Simulation summary

r²SCAN gives spinel CuInSnS4 (space group Imma) (at T = 300 K) a κ_ph of 3.9 W/m·K, a lattice thermal conductivity without isotope scattering of 4.0 W/m·K, a lattice thermal conductivity κ_L for 100 nm grains of 2.2 W/m·K, a lattice thermal diffusivity (D_lat) of 2.1 mm²/s, an isochoric volumetric heat capacity of 1.83 MJ/(m³ K) and a heat-capacity-weighted relative anharmonic linewidth (% of phonon frequency) of 2.7. r2SCAN+rVV10 and r2SCAN predicts that Zn2TeSe (space group R3m) has a largest squared electromechanical coupling factor for thickness-shear vibration of 0.1 %, a maximum e_31,f of a clamped film of 0.06 C m⁻² and a maximum energy harvesting figure of merit of 0 GPa. HSE06 + SOC predicts that conduction electrons in hexagonal BN has a Seebeck coefficient S at T = 900 K and doping concentration 1e+18 cm⁻³ of -628 uV/K, a Seebeck coefficient S at T = 900 K and doping concentration 1e+19 cm⁻³ of -430 uV/K, a Seebeck coefficient S at T = 900 K and doping concentration 1e+20 cm⁻³ of -240 uV/K and a Seebeck coefficient S at T = 900 K and doping concentration 1e+21 cm⁻³ of -97 uV/K. HSE06 + SOC predicts that electrons in Cd4ZnSe5 (space group R3m) has a maximum power factor divided by relaxation time at 300 K of 1.4 ×10¹⁰ W/(m K² s), a maximum power factor divided by relaxation time at 600 K of 3.7 ×10¹⁰ W/(m K² s) and a maximum power factor divided by relaxation time at 900 K of 6.6 ×10¹⁰ W/(m K² s). HSE06 + SOC gives hole-type charge carriers in Cd(H2PO3)2·H2O (space group P-1) a maximum power factor divided by relaxation time at 300 K of 10 ×10¹⁰ W/(m K² s), a maximum power factor divided by relaxation time at 600 K of 15 ×10¹⁰ W/(m K² s) and a maximum power factor divided by relaxation time at 900 K of 17 ×10¹⁰ W/(m K² s). r2SCAN+U predicts that CuNi3O4 (space group Cmmm) (at T = 300 K) has an a-axis phonon thermal conductivity κ_ph of 18 W/m·K, a b-direction phonon thermal conductivity k_ph of 11 W/m·K and a lattice thermal conductivity along the c axis of 21 W/m·K. HSE06 + SOC predicts that electrons in wadsleyite (Mg2SiO4) (space group Imma) has a Seebeck coefficient S at T = 600 K and doping concentration 1e+18 cm⁻³ of -465 uV/K, a Seebeck coefficient S at T = 600 K and doping concentration 1e+19 cm⁻³ of -271 uV/K and a Seebeck coefficient S at T = 600 K and doping concentration 1e+20 cm⁻³ of -104 uV/K. r2SCAN+rVV10 predicts that GaTeCl (space group Pnnm) (at T = 600 K) has an a-axis phonon thermal conductivity κ_ph of 1.1 W/m·K, a b-direction phonon thermal conductivity k_ph of 0.42 W/m·K and a lattice thermal conductivity along the c axis of 1.5 W/m·K.